Simulation summary

formula; symmetry; case; method; remark; result; lab value
NaGaS2; I-42d, tetragonal; constrained to the AgGaS2 lattice; TASK; doubtful; reciprocal of the direction-averaged inverse hole effective mass 1.016 m₀; -
Ru8Cu; I4/mmm, tetragonal; -; r2SCAN; -; DOS near EF (about ±0.2 eV) 0.825 states/eV per atom; -
Rb3SbTe4; I-43m, cubic; -; PBEsol; without LO-TO splitting; highest Γ-point phonon frequency 182 cm-1; -
argutite (GeO2); -; under uniaxial strain of +1% in the [100] direction; PBEsol; without LO-TO splitting; highest Γ-point phonon frequency 812 cm-1; unstrained GeO2 (rutile, P42/mnm): highest zone-centre phonon 870 cm⁻¹ (single crystal, B2g, Raman)
FePd2Cu; I4/mmm, tetragonal; AFM ↑↓↑↓; HSE06; -; calculated E_gap 0.00 eV; -
Li2S; Pnma; -; PBEsol; -; incompressibility 44 GPa; bulk modulus 137 GPa (anti-PbCl2 type)
AlAsO4; C2221, orthorhombic; -1% biaxial strain parallel to (001); r2SCAN; -; calculated lowest direct band-gap energy E_dir 4.875 eV; -
C7BrF4N; Pna21, orthorhombic; at a pressure of 4 GPa; revM11; -; calculated E_gap 8.98 eV; -
FePS; P21/c, monoclinic; -; B3PW91; -; calculated lowest direct band-gap energy E_dir 2.004 eV; -
Ti2CrN; P63/mmc, hexagonal; -; r2SCAN; -; formation energy per atom -0.88 eV/atom; -
Ba6Au3Sb2As; C2/c, monoclinic; -; PET-OMat-S (machine-learned potential); -; incompressibility 31 GPa; -
Ge2SeTe; -; sheet, -0.75% biaxial strain in its plane; N12-SX; doubtful: it relaxed to a cell whose proportions differ from the given one's by over 8%; "calculated lowest direct band-gap energy E_dir 1.221 eV; energy relative to the unstrained structure 1.137 meV atom⁻¹; average in-plane stress σ2D (+ tensile, − compressive) -0.368 N/m"; -
TaRhAuZn; I-4m2, tetragonal; -; OFR2; doubtful: it includes the strain energy of another functional's geometry; formation energy per atom -0.21 eV/atom; -
Ba3HfZr2As6; C2/m; -; PBEsol; -; lowest q = 0 optical phonon frequency ν_opt (minus sign if imaginary) 78.95 cm-1; -
vacancy-ordered double perovskite Rb2PtCl6; Fm-3m, cubic; +1% biaxial strain parallel to (001); r2SCAN+D3(BJ)-ATM; -; static dielectric constant 5.5; -
NbCrW4CN5; Pm; -; MACE-MPA-0 (machine-learned potential); without LO-TO splitting; highest Γ-point phonon frequency 519 cm-1; -
CH4As2Te; P21/c, monoclinic; -; rVV10; -; mean distance between the As site and its first-shell neighbors 1.892 Å; -
ordered VCl0.5I2.5; Amm2, orthorhombic; -; r2SCAN+rVV10; -; net magnetic moment μ 0.50 μB per atom; -
Sn3Ge2Pb7; P3m1, trigonal; -; LDA; doubtful: it includes the strain energy of another functional's geometry; formation energy per atom 0.24 eV/atom; -
Mg2Co2Ge; P4/mbm, tetragonal; -; LDA; doubtful; net magnetic moment μ 0.00 μB per atom; -
Pb2Cd2SSe3; P3m1; -; HSE06; -; calculated E_gap 1.60 eV; -
FeTe; Fm-3m; on the lattice of GaTe; WC; -; net magnetic moment μ 1.65 μB per atom; -
Ti5Se4; I4/m, tetragonal; -; PBEsol; -; mean atomic volume 17.5 A^3/atom; -
Ti2S3Te; P3m1; -; HSE06+D3(BJ); -; mean atomic volume 19.5 A^3/atom; -